formula  space group  functional  calculated direct band gap [eV]
YSF  P63/mmc  GGA-PBE  3.28